Calculated properties

HSE06 gives YRu2Zn2C (P4/mmm) a DOS within ~0.4 eV of EF of 0.343 states/eV per atom.
PBEsol predicts that a Si atom occupying an Al lattice site (Si_Al) (site 2 of 3) in Al6Mn (Cmcm, #63) (doped with 2.78% silicon) has a DOS within ~0.4 eV of EF of 0.330 states/eV per atom.
r2SCAN gives a N atom occupying an O lattice site (N_O) (site 1 of 4) in HfO8TiW2 (Imm2, #44) (doped with 3.12% nitrogen) (remark: doubtful: the average over energy may be far from the value at the Fermi level itself, and can even change the other way) a DOS within ~0.4 eV of EF of 0.388 states/eV per atom.
r2SCAN predicts that a neutral Zr-on-Si antisite (site 2 of 3) in Zr2PtNi3Si4 (P-4m2) (40-atom cell) has a DOS within ~0.4 eV of EF of 0.468 states/eV per atom.
HSE06 gives neutral antisite Sc on the Pt sublattice (Sc_Pt) in Pt2ScZn (I4/mmm, #139) (32 atoms/cell) a DOS within ~0.4 eV of EF of 0.289 states/eV per atom.
BLYP predicts that a Ti atom occupying a Zr lattice site (Ti_Zr) in Ge2Ni3Zr (P63/mmc, #194) (substituted fraction x = 1/6) has a DOS within ~0.4 eV of EF of 0.665 states/eV per atom.
BEEF-vdW gives a Hg atom occupying a Ga lattice site (Hg_Ga) in CuGaY2 (P4/mmm, #123) (substituted fraction x = 1/8) a DOS within ~0.4 eV of EF of 0.780 states/eV per atom.
HSE06 gives a W atom occupying a Hf lattice site (W_Hf) in full-Heusler HfNi2Sn (substituted fraction x = 1/8) a DOS within ~0.4 eV of EF of 0.288 states/eV per atom.
PBEsol gives Cu4MoTaTi6 (I4/mmm, #139) a DOS within ~0.4 eV of EF of 1.230 states/eV per atom and a max. Γ phonon freq. (computed cell) of 276.8 cm^-1.
r²SCAN+D3(BJ)-ATM predicts that a neutral Pt vacancy (next to 5 Se and 1 Te) in Pt3SSe3Te2 (Cm) (27-atom cell) (remark: doubtful: the average over energy may be far from the value at the Fermi level itself, and can even change the other way) has a DOS within ~0.4 eV of EF of 0.237 states/eV per atom.
GAM gives AlCu3Pt (R3m, #160) a DOS within ~0.4 eV of EF of 0.390 states/eV per atom.
PBEsol predicts that Br6Cs2Mo (Fm-3m, #225) has a DOS within ~0.4 eV of EF of 0.416 states/eV per atom, a spin polarisation of the electronic states near the Fermi level of 99.39 % and a largest on-site spin moment of 1.525 Bohr magnetons.
HSE06 predicts that Pb3TeZr5 (P63/mcm, #193) has a DOS within ~0.4 eV of EF of 0.363 states/eV per atom.
r2SCAN predicts that Mo3Nb2TaW3 (Cm, #8) has a DOS within ~0.4 eV of EF of 0.468 states/eV per atom and a Nb2TaW6–Nb2TaMo6 mixing energy (C2/m endmembers as reference) of -1.492 meV/atom.
mBEEF gives a neutral missing Au atom (v_Au) in AuCu2La2 (P4/mbm, #127) (30 atoms/cell) a DOS within ~0.4 eV of EF of 0.757 states/eV per atom.
r²SCAN-L predicts that Nb5Te4 (I4/m, #87) has a DOS within ~0.4 eV of EF of 0.639 states/eV per atom.
HISS predicts that Si substituting for Ge (site 2 of 4) in Y3Mn2Ge7 (Cmmm) (14.3% Si) has a DOS within ~0.4 eV of EF of 0.361 states/eV per atom.
r2SCAN predicts that AgLa2Pt3Si4 (P-4m2, #115) has a DOS within ~0.4 eV of EF of 0.398 states/eV per atom.
HSE06 gives Li substituting for Ga (site 1 of 3) in Ba2AgGa4Ge3 (C222) (1 in 12) a DOS within ~0.4 eV of EF of 0.260 states/eV per atom.
r2SCAN predicts that a Ni atom occupying a Zn lattice site (Ni_Zn) in AuGeZn (F-43m, #216) (substituted fraction x = 1/8) has a DOS within ~0.4 eV of EF of 0.340 states/eV per atom.
HSE06 predicts that MgSc2Au (P4/mmm) has a DOS within ~0.4 eV of EF of 0.343 states/eV per atom.
PBEsol gives GaIn9Pb2 (Pmmm, #47) (remark: doubtful: the k-mesh, or the interpolation on it, may be too coarse) a DOS within ~0.4 eV of EF of 0.403 states/eV per atom.
HSE12s predicts that CoGa4RuSc3 (P3, #143) has a DOS within ~0.4 eV of EF of 0.390 states/eV per atom.
PBEsol gives a neutral O self-interstitial (O_i) in Ba2O6ReSr (C2/m, #12) (30 atoms/cell) a DOS within ~0.4 eV of EF of 0.314 states/eV per atom.
HSE06+D3(BJ) predicts that Te8TiZr3 (R-3m, #166) has a DOS within ~0.4 eV of EF of 0.195 states/eV per atom.
PBEsol gives Ca4N8TaZr3 (R-3m, #166) a DOS within ~0.4 eV of EF of 0.127 states/eV per atom.
PBEsol predicts that Sb2Sc3Te (C2/m, #12) has a DOS within ~0.4 eV of EF of 0.403 states/eV per atom.
SOGGA predicts that an In atom occupying a Ge lattice site (In_Ge) in CoGeMn2 (P4/mmm, #123) (substituted fraction x = 1/8) has a DOS within ~0.4 eV of EF of 0.952 states/eV per atom, a spin polarisation of the electronic states near the Fermi level of -5.78 %, a net spin magnetisation per cell of 42.2 Bohr magnetons and a largest on-site spin moment of 2.325 Bohr magnetons.
r2SCAN gives Ge2MoSi2Ti (F222, #22) a DOS within ~0.4 eV of EF of 0.351 states/eV per atom, a Hill-averaged shear modulus GH of 111.4 GPa, a polycrystalline Young's modulus (Hill) of 269.2 GPa, a ν_VRH of 0.208, a vL (polycrystal) of 6.789 km s⁻¹ and a vt (polycrystal) of 4.121 km s⁻¹.
optB88-vdW gives a neutral missing Ag atom (v_Ag) (next to 3 Ag, 3 Ir and 8 Sc) in Ag3IrSc4 (R-3m, #166) (32 atoms/cell) a DOS within ~0.4 eV of EF of 0.831 states/eV per atom.
HSE06 gives Fe8Ge3SiZr2 (Amm2, #38) a DOS within ~0.4 eV of EF of 0.380 states/eV per atom, a spin polarisation of the electronic states near the Fermi level of -34.52 % and a largest on-site spin moment of 3.086 Bohr magnetons.
optPBE-vdW predicts that NbMo15 (Pm-3m) has a DOS within ~0.4 eV of EF of 0.630 states/eV per atom.